First-principles data

Formula  System  Method  Remark  Result
HfO2 in the polar orthorhombic Pca2_1 phase  (001) thin film under +2% biaxial strain  G0W0@r2SCAN on r2SCAN+rVV10 geometries  not checked against measurements  calculated energy band gap 6.4 eV
antipolar orthorhombic (Pbca) HfO2 with Zr on 50% of the cation sites, with the dopants filling adjacent cation planes in turn, normal to the polar phase's a axis  Hf16Zr16O64 supercell, zero stress  HSE06 on r2SCAN+rVV10 geometries  -  calculated energy band gap (counting any defect levels) 5.6 eV
bilayer heterojunction with a PtS2 top layer and a polar CuInP2S6 bottom layer  √3×√3 supercell stacked on 1×1 with a 30° rotation, lattice mismatch taken up by the polar layer, whose dipole points away from the PtS2 on its side without Cu  HSE06 on r2SCAN+rVV10 geometries  not checked against measurements  calculated energy band gap 2.6 eV
RP-structured Ba3Zr2O7  (001) film at +2% biaxial strain, space group Cmcm  DD-PBE0 on r2SCAN+rVV10 geometries  not checked against measurements  calculated energy band gap 5.0 eV
a 4-layer stack of WS2 in AbA BcB AbA BaB stacking  sites lettered from the bottom, anions in capitals  HSE06 on r2SCAN+rVV10 geometries  not checked against measurements  calculated energy band gap 1.7 eV
the 180° domain wall on (11-20) in wurtzite AlN  the armchair inversion boundary, at -4% biaxial strain across the polar axis  HSE06 on r2SCAN+rVV10 geometries  not checked against measurements; small changes of the gap are unreliable  calculated energy band gap (of a single domain, on the supercell's k-mesh) 6.1 eV; calculated energy band gap (with the walls, on the supercell's k-mesh) 6.2 eV; valence-band edge shift with respect to the single domain -0.06 eV; conduction band edge relative to a single domain's 0.06 eV
Si-doped polar orthorhombic HfO2 (Pca2₁) with Si on 9.38% of cation sites  cell and ions relaxed to zero stress, single Hf29Si3O64 SQS cell  HSE06 on r2SCAN+rVV10 geometries  not checked against measurements; the polar phase is strongly distorted  calculated energy band gap (counting any defect levels) 6.2 eV
wurtzite-structure AlN with 4.17% of its cation sites occupied by B  (0001) film, 0% biaxial strain, one Al46B2N48 SQS  HSE06 on r2SCAN+rVV10 geometries  this method missed its lab check  calculated energy band gap (counting any defect levels) 5.7 eV
monoclinic (P21/c) ZrO2 with uncompensated vacancies on 3.12% of the O sites  clamped to the polar phase's (001) plane at +2% biaxial strain, in its own lowest orientation, Zr32O62 cell  HSE06 on r2SCAN+rVV10 geometries  not checked against measurements  calculated energy band gap (counting any defect levels) 1.6 eV
In-substituted perovskite SrTiO3 (1 In_Ti + 1 H_i per 8 f.u.)  lowest in energy of the arrangements tried, cell shape and volume relaxed, space group P1  r2SCAN+rVV10  not checked against measurements  calculated energy band gap 2.4 eV
wurtzite GaN with Zn on 16.7% of the cation sites and Sn on 16.7% of the cation sites  stress-free, one quasi-random Ga32Zn8Sn8N48 cell  r2SCAN+rVV10  the same calculation in HSE06 missed its lab check  calculated energy band gap (counting any defect levels) 0.7 eV
wurtzite-structure Al0.67Sc0.33N with 16.7% of its cation sites occupied by La  ε = +2% (biaxial), (0001) film, Al24Sc16La8N48 SQS supercell, collective wurtzite-to-wurtzite inversion via the layered-hexagonal geometry  HSE06 on r2SCAN+rVV10 geometries  -  calculated energy band gap (at the transition state) 2.0 eV
BaTiO3 perovskite  (111) thin film commensurately strained to SrRuO3, film space group R3m  DD-PBE0 on r2SCAN+rVV10 geometries  not checked against measurements  calculated energy band gap 3.6 eV
hexagonal wurtzite Al0.75Sc0.25N having Zn on 12.5% of its cation sites and compensating vacancies on 4.17% of its N sites  cell and ions relaxed to zero stress, single Al30Sc12Zn6N46 SQS cell  HSE06 on r2SCAN+rVV10 geometries  this method missed its lab check  calculated energy band gap (counting any defect levels) 2.2 eV
polar orthorhombic (Pca21) HfO2 with Ni on 9.38% of the cation sites and compensating vacancies on 4.69% of the O sites  cell and ions relaxed to zero stress, single Hf29Ni3O61 SQS cell  DFT (PBEsol)  not checked against measurements  calculated energy band gap (counting any defect levels) 0.4 eV
Y-doped layered hexagonal AlN (16.7% of cation sites, layers held flat)  ε_xx = ε_yy = +1% referred to the wurtzite phase's (0001) plane, one SQS realization, Al40Y8N48  HSE06 on r2SCAN+rVV10 geometries  this method missed its lab check  calculated energy band gap (counting any defect levels) 3.2 eV